Relaxed structures from a DFT study of interstitial C at the coincidence interface of B20 CoSi(001) with TiN(001)

They can include metastable forms and reference structures, such as a clean host or a free molecule. Learned potentials proposed many of the starting structures, and made any amorphous part.

A periodic cell (CCo48N36Si48Ti36), relaxed in r2SCAN with the first 34 atoms held:
169
Lattice="8.7644 0 0 0 8.7644 0 0.3739 -0.2169 22.9423" pbc="T T T"
N 5.925 0.057 19.01
N 5.936 2.935 19.006
N 8.79 2.94 19.036
N 2.962 5.871 19.044
Ti 4.413 7.338 19.049
N 2.968 0.06 19.062
N 8.785 0.053 19.064
N 2.959 2.928 19.065
Ti 4.426 4.424 19.058
Ti 1.547 7.343 19.135
Ti 1.506 1.495 19.152
Ti 1.539 4.403 19.208
Ti 7.34 4.397 19.209
N 8.827 5.878 19.2
Ti 7.326 7.345 19.234
Ti 4.462 1.491 19.299
N 5.85 5.879 19.279
Ti 7.349 1.504 19.689
Co 0.425 5.918 21.166
Co 5.097 5.923 21.295
Si 8.553 8.206 21.546
Co 5.052 1.561 21.612
Si 8.507 3.62 21.563
Si 4.158 3.701 21.565
Si 4.182 8.142 21.558
Co 0.649 1.554 21.657
Si 2.824 1.479 22.137
Si 2.768 5.881 22.097
Si 7.205 1.49 22.332
Co 1.906 3.776 22.336
Si 7.161 5.866 22.259
Co 1.953 8.06 22.337
Co 6.333 3.729 22.407
Co 6.362 8.09 22.392
Co 3.714 2.997 0.736
Si 0.215 5.234 0.725
Si 4.59 5.235 0.711
Co 3.736 7.337 0.678
Co 8.14 7.342 0.678
Si 0.256 0.823 0.783
Si 4.608 0.822 0.778
Co 8.123 3.017 0.784
Si 1.582 3.016 1.543
Si 1.597 7.383 1.528
Co 2.471 0.768 1.62
Co 6.861 0.773 1.629
Si 5.957 3.025 1.576
Co 2.459 5.165 1.594
Co 6.844 5.176 1.616
Si 5.978 7.395 1.552
Co 0.26 1.686 2.911
Co 4.64 1.685 2.907
Si 3.761 3.837 2.944
Co 0.256 6.075 2.895
Co 4.632 6.071 2.885
Si 3.768 8.202 2.941
Si 8.157 8.204 2.944
Si 8.151 3.845 2.963
Si 2.394 6.013 3.748
Si 2.395 1.625 3.753
Si 6.775 1.627 3.765
Co 1.527 3.874 3.813
Co 5.9 3.878 3.817
Si 6.769 6.018 3.757
Co 1.53 8.242 3.805
Co 5.91 8.245 3.81
Si 0.191 0.788 5.128
Si 4.577 0.787 5.138
Co 3.705 2.937 5.085
Co 8.083 2.943 5.086
Si 0.193 5.19 5.135
Si 4.571 5.188 5.144
Co 3.712 7.32 5.098
Co 8.087 7.324 5.093
Si 1.551 2.973 5.931
Si 5.936 2.983 5.943
Co 2.433 0.727 5.985
Co 6.811 0.733 6.006
Co 2.42 5.135 5.997
Co 6.806 5.152 5.998
Si 1.563 7.353 5.956
Si 5.932 7.357 5.967
Co 0.235 1.641 7.265
Co 4.616 1.647 7.281
Si 3.717 3.782 7.295
Si 8.116 3.808 7.295
Co 0.213 6.04 7.298
Co 4.583 6.024 7.326
Si 3.74 8.167 7.38
Si 8.137 8.171 7.352
Si 2.375 1.559 8.092
Si 6.752 1.599 8.13
Co 1.476 3.841 8.149
Co 5.881 3.877 8.138
Si 2.335 5.968 8.194
Si 6.742 6.013 8.187
Co 1.523 8.17 8.198
Co 5.891 8.245 8.197
Co 3.611 2.881 9.445
Co 8.047 2.914 9.394
Si 4.374 4.988 9.529
Si 8.854 5.116 9.538
Si 0.172 0.751 9.572
Co 3.662 7.205 9.605
Co 8.14 7.294 9.557
Si 4.552 0.753 9.686
Si 1.417 2.78 10.146
Si 5.791 2.896 10.142
Co 2.371 0.712 10.275
Si 6.084 7.55 10.345
Co 6.828 0.887 10.501
Co 2.148 4.96 10.485
Co 6.78 4.977 10.472
Si 1.556 7.347 10.485
C 5.024 6.129 10.811
Ti 8.848 0.058 12.269
Ti 3.026 2.934 12.267
Ti 8.826 5.929 12.291
N 7.384 1.489 12.516
N 1.583 4.496 12.527
Ti 3.154 5.921 12.465
Ti 8.838 2.998 12.632
N 7.372 4.486 12.562
Ti 3.013 0.084 12.665
Ti 5.927 2.982 12.723
Ti 5.891 5.931 12.665
N 1.555 7.353 12.664
Ti 5.908 0.067 12.797
N 1.517 1.532 12.771
N 4.45 1.531 12.76
N 4.443 4.395 12.835
N 7.418 7.359 12.81
N 4.443 7.448 12.882
Ti 1.538 4.441 14.734
N 2.974 0.067 14.807
N 5.925 0.067 14.837
N 8.842 0.057 14.801
Ti 1.512 1.533 14.774
Ti 4.425 1.546 14.832
Ti 7.417 1.508 14.771
N 2.97 2.982 14.818
N 5.923 2.977 14.805
N 8.838 2.992 14.757
Ti 7.397 4.46 14.822
N 2.982 5.901 14.777
N 5.919 5.898 14.847
N 8.846 5.89 14.828
Ti 1.507 7.354 14.814
Ti 7.405 7.356 14.835
Ti 4.429 4.427 14.851
Ti 4.445 7.36 14.886
N 7.375 1.51 16.904
Ti 2.98 0.055 16.977
Ti 5.931 0.079 16.971
Ti 8.795 0.051 17.028
N 1.509 1.505 16.994
N 4.443 1.511 17
Ti 5.922 2.941 16.966
Ti 2.985 2.965 17.005
Ti 8.804 2.963 16.958
N 1.511 4.424 17.005
N 4.442 4.421 16.987
N 7.368 4.431 17.006
Ti 2.957 5.877 16.97
Ti 5.912 5.884 17.005
Ti 8.826 5.889 17.045
N 7.37 7.344 17.047
N 1.508 7.353 17.012
N 4.441 7.351 16.994

A periodic cell (CCo48N36Si48Ti36), relaxed in r2SCAN with the first 34 atoms held:
169
Lattice="8.7644 0 0 0 8.7644 0 0.3739 -0.2169 22.9423" pbc="T T T"
N 5.925 0.057 19.01
N 5.936 2.935 19.006
N 8.79 2.94 19.036
N 2.962 5.871 19.044
Ti 4.413 7.338 19.049
N 2.968 0.06 19.062
N 8.785 0.053 19.064
N 2.959 2.928 19.065
Ti 4.426 4.424 19.058
Ti 1.547 7.343 19.135
Ti 1.506 1.495 19.152
Ti 1.539 4.403 19.208
Ti 7.34 4.397 19.209
N 8.827 5.878 19.2
Ti 7.326 7.345 19.234
Ti 4.462 1.491 19.299
N 5.85 5.879 19.279
Ti 7.349 1.504 19.689
Co 0.425 5.918 21.166
Co 5.097 5.923 21.295
Si 8.553 8.206 21.546
Co 5.052 1.561 21.612
Si 8.507 3.62 21.563
Si 4.158 3.701 21.565
Si 4.182 8.142 21.558
Co 0.649 1.554 21.657
Si 2.824 1.479 22.137
Si 2.768 5.881 22.097
Si 7.205 1.49 22.332
Co 1.906 3.776 22.336
Si 7.161 5.866 22.259
Co 1.953 8.06 22.337
Co 6.333 3.729 22.407
Co 6.362 8.09 22.392
Co 3.723 3.01 0.729
Si 0.224 5.25 0.714
Si 4.599 5.25 0.701
Co 3.745 7.35 0.672
Co 8.148 7.355 0.672
Si 0.266 0.838 0.777
Si 4.618 0.837 0.772
Co 8.131 3.031 0.776
Si 1.594 3.039 1.534
Si 1.611 7.406 1.52
Si 5.992 7.417 1.545
Co 2.482 0.793 1.609
Co 6.872 0.796 1.62
Si 5.97 3.048 1.569
Co 2.471 5.189 1.581
Co 6.855 5.198 1.605
Co 0.278 1.717 2.896
Co 4.658 1.717 2.891
Si 3.782 3.872 2.928
Si 8.172 3.879 2.945
Co 0.274 6.107 2.877
Co 4.652 6.103 2.868
Si 3.788 8.237 2.925
Si 8.175 8.236 2.928
Si 2.419 1.67 3.738
Si 6.796 1.67 3.749
Si 2.418 6.057 3.728
Si 6.793 6.059 3.742
Co 1.548 3.918 3.787
Co 5.922 3.92 3.795
Co 1.55 8.285 3.783
Co 5.93 8.288 3.789
Si 0.213 0.837 5.105
Si 4.604 0.847 5.118
Co 3.737 2.996 5.064
Co 8.106 2.995 5.061
Si 0.223 5.24 5.114
Si 4.607 5.242 5.12
Co 3.741 7.376 5.071
Co 8.112 7.373 5.071
Si 1.592 3.033 5.901
Si 5.967 3.045 5.926
Si 1.594 7.418 5.928
Si 5.97 7.425 5.944
Co 2.463 0.793 5.96
Co 6.831 0.789 5.982
Co 2.462 5.198 5.957
Co 6.839 5.207 5.983
Co 0.259 1.705 7.211
Co 4.657 1.718 7.258
Si 3.777 3.881 7.293
Si 8.156 3.873 7.268
Co 0.259 6.106 7.266
Co 4.67 6.11 7.275
Si 8.15 8.226 7.33
Si 3.79 8.256 7.332
Si 2.4 1.643 8.081
Si 6.773 1.658 8.113
Co 1.531 3.909 8.072
Co 5.917 3.948 8.131
Si 2.416 6.05 8.113
Co 1.528 8.269 8.139
Si 6.806 6.062 8.182
Co 5.938 8.299 8.218
Co 8.102 2.976 9.346
Co 3.681 2.964 9.396
Co 3.743 7.36 9.434
Si 8.915 0.822 9.498
Si 0.214 5.184 9.533
Co 8.159 7.363 9.548
Si 4.594 0.808 9.691
Si 4.608 5.229 9.665
Si 1.495 2.99 10.132
Si 5.847 2.969 10.127
Co 2.365 0.695 10.252
Co 2.407 5.122 10.261
Si 1.615 7.297 10.324
Si 5.996 7.366 10.346
Co 6.855 5.064 10.417
Co 6.83 0.909 10.492
C 1.364 1.653 11.542
Ti 3.065 2.997 12.245
Ti 8.851 5.878 12.157
Ti 8.819 0.011 12.371
N 7.343 1.446 12.537
Ti 3.035 0.016 12.608
Ti 8.795 2.97 12.624
N 7.383 4.457 12.606
Ti 5.888 -0.026 12.677
Ti 5.916 2.949 12.7
Ti 2.983 5.868 12.654
Ti 5.911 5.918 12.675
N 1.513 7.315 12.724
N 4.433 1.511 12.761
N 1.484 4.417 12.786
N 4.434 4.41 12.762
N 4.395 7.331 12.759
N 7.453 7.308 12.819
N 1.592 1.535 12.899
N 2.972 0.029 14.812
N 5.914 0.032 14.797
N 8.827 0.037 14.786
Ti 4.42 1.505 14.81
Ti 7.381 1.473 14.764
N 5.907 2.954 14.797
N 8.805 2.956 14.784
Ti 1.495 4.407 14.794
Ti 4.414 4.394 14.846
Ti 7.37 4.441 14.836
N 2.964 5.87 14.805
N 5.906 5.873 14.823
Ti 1.496 7.339 14.85
Ti 7.4 7.326 14.813
Ti 1.524 1.504 14.891
N 2.971 2.959 14.859
N 8.827 5.87 14.919
Ti 4.448 7.339 14.854
N 7.365 1.492 16.898
Ti 2.991 0.038 16.98
Ti 8.784 0.032 17.028
Ti 5.918 0.064 16.978
N 1.501 1.491 16.996
N 4.441 1.497 16.997
Ti 5.915 2.925 16.962
Ti 2.987 2.955 17.013
Ti 8.785 2.954 17.004
N 1.503 4.409 17.047
N 4.44 4.41 16.988
N 7.357 4.417 17.023
Ti 2.949 5.868 16.966
Ti 5.908 5.874 16.971
N 1.502 7.344 17.031
N 4.441 7.337 16.985
N 7.359 7.332 17.049
Ti 8.817 5.871 17.071

A periodic cell (CCo48N36Si48Ti36), relaxed in r2SCAN with the first 34 atoms held:
169
Lattice="8.7644 0 0 0 8.7644 0 0.3739 -0.2169 22.9423" pbc="T T T"
N 5.925 0.057 19.01
N 5.936 2.935 19.006
N 8.79 2.94 19.036
N 2.962 5.871 19.044
Ti 4.413 7.338 19.049
N 2.968 0.06 19.062
N 8.785 0.053 19.064
N 2.959 2.928 19.065
Ti 4.426 4.424 19.058
Ti 1.547 7.343 19.135
Ti 1.506 1.495 19.152
Ti 1.539 4.403 19.208
Ti 7.34 4.397 19.209
N 8.827 5.878 19.2
Ti 7.326 7.345 19.234
Ti 4.462 1.491 19.299
N 5.85 5.879 19.279
Ti 7.349 1.504 19.689
Co 0.425 5.918 21.166
Co 5.097 5.923 21.295
Si 8.553 8.206 21.546
Co 5.052 1.561 21.612
Si 8.507 3.62 21.563
Si 4.158 3.701 21.565
Si 4.182 8.142 21.558
Co 0.649 1.554 21.657
Si 2.824 1.479 22.137
Si 2.768 5.881 22.097
Si 7.205 1.49 22.332
Co 1.906 3.776 22.336
Si 7.161 5.866 22.259
Co 1.953 8.06 22.337
Co 6.333 3.729 22.407
Co 6.362 8.09 22.392
Co 3.731 2.991 0.727
Si 0.229 5.23 0.717
Si 4.605 5.23 0.704
Co 3.754 7.329 0.665
Co 8.157 7.335 0.665
Si 0.273 0.82 0.774
Si 4.625 0.819 0.769
Co 8.141 3.012 0.774
Si 1.602 3.008 1.531
Si 1.619 7.372 1.515
Si 6.001 7.384 1.54
Co 2.493 0.76 1.604
Co 6.885 0.763 1.615
Si 5.979 3.017 1.565
Co 2.481 5.154 1.58
Co 6.867 5.164 1.603
Co 0.294 1.672 2.895
Co 4.676 1.671 2.888
Si 3.795 3.824 2.929
Si 8.185 3.829 2.95
Co 0.29 6.056 2.878
Co 4.67 6.052 2.867
Si 3.8 8.188 2.915
Si 8.19 8.188 2.922
Si 2.435 1.612 3.735
Si 6.816 1.611 3.746
Si 2.43 5.99 3.726
Si 6.81 5.992 3.74
Co 1.566 3.853 3.792
Co 5.942 3.854 3.796
Co 1.566 8.224 3.775
Co 5.948 8.223 3.78
Co 3.759 7.293 5.047
Si 0.244 0.767 5.102
Si 4.625 0.772 5.099
Co 3.756 2.925 5.06
Co 8.132 2.92 5.069
Si 0.24 5.156 5.119
Si 4.622 5.16 5.115
Co 8.139 7.293 5.055
Co 2.487 0.712 5.944
Si 1.616 2.954 5.916
Si 5.99 2.96 5.929
Si 1.612 7.323 5.908
Si 5.993 7.322 5.915
Co 6.868 0.699 5.958
Co 2.487 5.102 5.967
Co 6.862 5.095 5.982
Co 0.295 1.619 7.227
Co 4.675 1.624 7.225
Si 3.81 3.781 7.32
Si 8.177 3.76 7.32
Co 0.29 5.988 7.264
Co 4.695 5.999 7.267
Si 3.805 8.143 7.288
Si 8.181 8.124 7.309
Si 6.806 1.547 8.061
Si 2.451 1.56 8.075
Co 1.569 3.79 8.119
Si 2.428 5.941 8.122
Co 5.943 8.137 8.126
Co 1.578 8.161 8.092
Co 5.948 3.816 8.186
Si 6.828 5.917 8.17
Co 3.755 2.854 9.448
Co 3.774 7.247 9.395
Si 0.293 0.675 9.479
Co 8.104 2.806 9.451
Co 8.19 7.211 9.468
Si 4.606 0.686 9.562
Si 0.244 5.053 9.57
Si 4.63 5.12 9.685
Co 6.878 0.552 10.146
Co 2.436 0.653 10.237
Si 1.535 2.838 10.185
Si 5.899 2.806 10.212
Co 2.43 5.081 10.272
Si 6.018 7.21 10.294
Si 1.647 7.27 10.308
Co 6.88 4.971 10.479
C 6.991 1.774 11.454
Ti 8.879 0.014 12.129
Ti 8.839 5.934 12.158
Ti 2.956 2.963 12.259
Ti 5.889 -0.003 12.602
Ti 2.981 0.086 12.634
Ti 8.878 3.064 12.631
N 7.356 4.522 12.554
N 7.383 1.555 12.745
Ti 2.979 5.903 12.655
Ti 5.902 5.973 12.685
N 1.49 7.375 12.722
N 1.46 1.52 12.785
N 4.428 1.545 12.753
Ti 5.818 3.105 12.773
N 1.486 4.484 12.79
N 4.397 4.466 12.778
N 4.394 7.388 12.763
N 7.455 7.386 12.802
N 2.956 0.071 14.798
N 5.901 0.066 14.791
Ti 1.494 1.534 14.784
Ti 4.411 1.54 14.799
Ti 7.374 1.514 14.77
N 2.953 2.986 14.841
N 5.897 3.001 14.823
N 8.807 3.001 14.793
Ti 1.503 4.448 14.801
N 2.954 5.919 14.807
N 5.902 5.919 14.824
Ti 4.442 7.381 14.844
Ti 7.39 7.382 14.802
N 8.819 0.074 14.868
Ti 4.392 4.445 14.872
Ti 7.38 4.491 14.851
N 8.819 5.91 14.914
Ti 1.48 7.374 14.858
N 7.357 1.516 16.899
Ti 2.979 0.064 16.973
Ti 5.915 0.081 16.991
Ti 8.782 0.058 17.037
N 1.499 1.508 17.006
N 4.437 1.513 16.993
Ti 5.907 2.943 16.963
Ti 2.977 2.965 17.014
Ti 8.794 2.967 17.002
N 1.498 4.426 17.047
N 4.435 4.427 16.992
N 7.353 4.436 17.022
Ti 2.948 5.883 16.964
Ti 5.903 5.899 16.973
N 1.498 7.364 17.034
N 4.437 7.36 16.982
N 7.356 7.351 17.05
Ti 8.813 5.895 17.068

A periodic cell (CCo48N36Si48Ti36), relaxed in r2SCAN with the first 34 atoms held:
169
Lattice="8.7644 0 0 0 8.7644 0 0.3739 -0.2169 22.9423" pbc="T T T"
N 5.925 0.057 19.01
N 5.936 2.935 19.006
N 8.79 2.94 19.036
N 2.962 5.871 19.044
Ti 4.413 7.338 19.049
N 2.968 0.06 19.062
N 8.785 0.053 19.064
N 2.959 2.928 19.065
Ti 4.426 4.424 19.058
Ti 1.547 7.343 19.135
Ti 1.506 1.495 19.152
Ti 1.539 4.403 19.208
Ti 7.34 4.397 19.209
N 8.827 5.878 19.2
Ti 7.326 7.345 19.234
Ti 4.462 1.491 19.299
N 5.85 5.879 19.279
Ti 7.349 1.504 19.689
Co 0.425 5.918 21.166
Co 5.097 5.923 21.295
Si 8.553 8.206 21.546
Co 5.052 1.561 21.612
Si 8.507 3.62 21.563
Si 4.158 3.701 21.565
Si 4.182 8.142 21.558
Co 0.649 1.554 21.657
Si 2.824 1.479 22.137
Si 2.768 5.881 22.097
Si 7.205 1.49 22.332
Co 1.906 3.776 22.336
Si 7.161 5.866 22.259
Co 1.953 8.06 22.337
Co 6.333 3.729 22.407
Co 6.362 8.09 22.392
Co 3.715 3.038 0.737
Si 0.22 5.276 0.717
Si 4.595 5.278 0.702
Co 3.736 7.381 0.686
Co 8.139 7.381 0.683
Si 0.261 0.866 0.787
Si 4.612 0.866 0.781
Co 8.124 3.056 0.783
Si 1.586 3.087 1.547
Si 1.602 7.455 1.531
Co 2.469 0.844 1.623
Co 6.859 0.845 1.633
Si 5.963 3.094 1.579
Co 2.46 5.236 1.59
Co 6.845 5.244 1.616
Si 5.984 7.463 1.556
Co 0.263 1.784 2.91
Co 4.641 1.784 2.904
Si 3.77 3.939 2.938
Co 0.26 6.175 2.884
Co 4.636 6.171 2.876
Si 3.775 8.307 2.938
Si 8.166 8.307 2.942
Si 8.161 3.945 2.956
Si 2.404 6.145 3.738
Si 2.405 1.757 3.756
Si 6.783 1.759 3.766
Co 1.531 4.005 3.803
Co 5.906 4.008 3.806
Si 6.782 6.148 3.75
Co 1.533 8.38 3.803
Co 5.912 8.383 3.804
Si 0.196 0.95 5.143
Si 4.583 0.96 5.147
Co 3.711 3.102 5.088
Co 8.088 3.099 5.089
Si 0.21 5.351 5.126
Si 4.586 5.35 5.129
Co 3.708 7.491 5.095
Co 8.094 7.49 5.094
Si 1.568 3.154 5.932
Co 2.427 0.926 6.008
Co 6.811 0.936 6.019
Si 5.944 3.174 5.951
Co 2.437 5.328 5.979
Co 6.824 5.338 5.991
Si 1.569 7.559 5.962
Si 5.948 7.561 5.951
Co 0.222 1.852 7.277
Co 4.616 1.869 7.295
Si 3.745 4.021 7.322
Si 8.121 4.012 7.292
Co 0.226 6.273 7.277
Co 4.618 6.266 7.265
Si 3.746 8.414 7.352
Si 8.127 8.39 7.383
Co 1.505 4.061 8.088
Co 5.885 4.129 8.142
Si 2.393 6.228 8.118
Si 6.786 6.287 8.139
Si 2.356 1.803 8.159
Si 6.741 1.854 8.18
Co 5.913 8.489 8.185
Co 1.476 8.449 8.261
Co 8.069 3.207 9.426
Co 3.64 3.129 9.458
Si 0.211 5.37 9.472
Co 3.674 7.597 9.488
Si 8.896 1.067 9.588
Si 4.56 5.422 9.633
Si 4.527 1.057 9.714
Co 8.152 7.595 9.822
Si 1.464 3.213 10.193
Si 5.848 3.258 10.197
Co 2.398 5.309 10.234
Si 5.769 7.696 10.226
Co 6.809 5.424 10.265
Si 1.631 7.453 10.447
Co 2.217 0.975 10.521
Co 6.787 1.171 10.539
C 7.073 7.023 11.377
Ti 8.905 5.75 12.087
Ti 8.895 0.011 12.271
Ti 3.007 2.929 12.419
N 1.571 1.4 12.544
N 7.368 1.389 12.523
Ti 3.011 5.809 12.597
Ti 5.885 -0.051 12.682
Ti 3.058 -0.044 12.681
Ti 5.91 2.85 12.726
Ti 8.825 2.904 12.67
N 7.456 7.226 12.724
N 1.512 7.254 12.673
N 4.458 1.432 12.757
N 4.443 4.345 12.767
N 1.494 4.394 12.799
N 7.433 4.359 12.792
Ti 5.891 5.697 12.786
N 4.458 7.23 12.774
Ti 7.4 1.411 14.744
N 2.976 -0.021 14.777
N 5.921 -0.025 14.791
N 8.838 -0.022 14.754
Ti 1.523 1.442 14.799
Ti 4.434 1.443 14.815
N 2.971 2.897 14.781
N 5.921 2.895 14.816
N 8.841 2.89 14.786
Ti 1.508 4.368 14.792
Ti 7.408 4.362 14.839
N 2.974 5.825 14.809
Ti 1.495 7.284 14.834
Ti 4.423 4.344 14.869
N 5.915 5.809 14.854
N 8.833 5.825 14.932
Ti 4.447 7.287 14.867
Ti 7.398 7.271 14.855
N 7.373 1.461 16.891
Ti 2.985 0.015 16.952
Ti 5.927 0.038 16.97
Ti 8.793 0.013 17.015
N 1.508 1.465 16.96
N 4.443 1.472 16.991
Ti 2.984 2.926 16.998
Ti 5.92 2.891 16.974
Ti 8.796 2.918 16.982
N 1.51 4.383 17.047
N 4.442 4.38 16.991
N 7.363 4.394 17.047
Ti 2.952 5.842 16.972
Ti 5.91 5.847 16.967
N 1.505 7.32 17.022
N 4.444 7.311 16.985
N 7.365 7.308 17.026
Ti 8.827 5.849 17.069

A periodic cell (CCo48N36Si48Ti36), relaxed in r2SCAN with the first 34 atoms held:
169
Lattice="8.7644 0 0 0 8.7644 0 0.3739 -0.2169 22.9423" pbc="T T T"
N 5.925 0.057 19.01
N 5.936 2.935 19.006
N 8.79 2.94 19.036
N 2.962 5.871 19.044
Ti 4.413 7.338 19.049
N 2.968 0.06 19.062
N 8.785 0.053 19.064
N 2.959 2.928 19.065
Ti 4.426 4.424 19.058
Ti 1.547 7.343 19.135
Ti 1.506 1.495 19.152
Ti 1.539 4.403 19.208
Ti 7.34 4.397 19.209
N 8.827 5.878 19.2
Ti 7.326 7.345 19.234
Ti 4.462 1.491 19.299
N 5.85 5.879 19.279
Ti 7.349 1.504 19.689
Co 0.425 5.918 21.166
Co 5.097 5.923 21.295
Si 8.553 8.206 21.546
Co 5.052 1.561 21.612
Si 8.507 3.62 21.563
Si 4.158 3.701 21.565
Si 4.182 8.142 21.558
Co 0.649 1.554 21.657
Si 2.824 1.479 22.137
Si 2.768 5.881 22.097
Si 7.205 1.49 22.332
Co 1.906 3.776 22.336
Si 7.161 5.866 22.259
Co 1.953 8.06 22.337
Co 6.333 3.729 22.407
Co 6.362 8.09 22.392
Co 3.72 3.017 0.724
Si 0.221 5.257 0.705
Si 4.597 5.258 0.693
Co 3.742 7.358 0.669
Co 8.144 7.362 0.669
Si 0.263 0.843 0.773
Si 4.616 0.843 0.767
Co 8.128 3.037 0.772
Si 1.59 3.05 1.528
Si 1.607 7.417 1.515
Si 5.989 7.428 1.54
Co 2.477 0.806 1.599
Co 6.867 0.808 1.613
Si 5.967 3.058 1.563
Co 2.466 5.201 1.57
Co 6.851 5.21 1.597
Co 0.269 1.732 2.887
Co 4.652 1.732 2.88
Si 3.776 3.888 2.915
Si 8.164 3.893 2.934
Co 0.265 6.123 2.863
Co 4.644 6.118 2.854
Si 3.782 8.254 2.912
Si 8.17 8.253 2.918
Si 2.412 1.69 3.722
Si 6.79 1.688 3.74
Si 2.41 6.077 3.711
Si 6.784 6.081 3.727
Co 1.539 3.935 3.77
Co 5.915 3.939 3.782
Co 1.542 8.308 3.767
Co 5.922 8.311 3.776
Co 3.726 3.016 5.044
Si 0.205 0.863 5.1
Si 4.597 0.87 5.105
Co 8.097 3.015 5.05
Si 0.211 5.263 5.082
Si 4.594 5.266 5.097
Co 3.73 7.403 5.053
Co 8.097 7.404 5.056
Co 2.453 0.82 5.936
Si 1.58 3.058 5.882
Si 5.954 3.07 5.909
Co 2.451 5.232 5.928
Si 1.59 7.453 5.906
Si 5.955 7.461 5.93
Co 6.822 0.825 5.98
Co 6.824 5.238 5.957
Co 0.25 1.741 7.221
Co 4.647 1.747 7.24
Si 8.134 3.899 7.243
Co 4.628 6.147 7.242
Co 0.24 6.152 7.201
Si 3.759 3.91 7.262
Si 3.771 8.289 7.326
Si 8.14 8.282 7.319
Si 2.411 1.667 8.044
Co 1.535 3.929 8.03
Si 6.764 1.703 8.134
Co 5.877 3.971 8.083
Si 2.396 6.09 8.091
Si 6.75 6.114 8.122
Co 1.518 8.314 8.125
Co 5.913 8.351 8.2
Co 8.11 3.064 9.347
Co 3.688 3.001 9.373
Si 0.194 5.364 9.355
Co 3.703 7.401 9.44
Co 8.13 7.423 9.494
Si 0.193 0.865 9.552
Si 4.541 5.262 9.623
Si 4.6 0.853 9.696
Si 1.55 2.916 10.081
Si 5.84 3.056 10.132
Co 2.303 5.147 10.247
Co 6.778 5.181 10.249
Co 2.383 0.816 10.265
Si 1.585 7.411 10.345
Si 5.973 7.407 10.321
Co 6.848 0.972 10.512
C 0.263 4.136 10.788
Ti 8.858 5.759 12.137
Ti 8.843 -0.001 12.282
Ti 3.005 2.921 12.3
N 7.364 1.441 12.512
Ti 5.934 5.879 12.626
Ti 2.992 0.026 12.665
Ti 5.893 -0.035 12.68
N 4.431 1.488 12.748
Ti 5.901 2.922 12.714
Ti 8.852 3.006 12.661
Ti 2.999 5.839 12.674
N 1.505 7.291 12.713
N 1.49 1.5 12.79
N 4.443 4.395 12.769
N 7.377 4.428 12.841
N 4.408 7.303 12.758
N 7.453 7.288 12.812
N 1.557 4.403 12.899
N 2.969 0.02 14.789
N 5.917 0.018 14.794
N 8.829 0.024 14.821
Ti 1.517 1.489 14.796
Ti 4.418 1.496 14.812
Ti 7.385 1.452 14.765
N 2.975 2.937 14.848
N 5.913 2.935 14.806
N 8.817 2.942 14.813
Ti 1.522 4.405 14.85
Ti 7.373 4.428 14.844
N 2.974 5.87 14.823
N 5.911 5.864 14.848
Ti 1.486 7.329 14.84
Ti 4.46 7.328 14.846
Ti 7.402 7.314 14.796
Ti 4.431 4.387 14.852
N 8.83 5.861 14.942
N 7.365 1.487 16.9
Ti 2.982 0.038 16.966
Ti 8.786 0.036 17.035
Ti 5.924 0.056 16.973
N 1.504 1.486 17.003
N 4.443 1.49 16.995
Ti 2.986 2.944 17.019
Ti 5.913 2.919 16.97
Ti 8.793 2.939 17.009
N 4.442 4.403 16.99
Ti 2.96 5.863 16.971
Ti 5.906 5.87 17.017
N 1.504 7.339 17.034
N 4.441 7.334 16.984
N 1.506 4.405 17.066
N 7.36 4.413 17.052
Ti 8.817 5.874 17.08
N 7.36 7.329 17.052
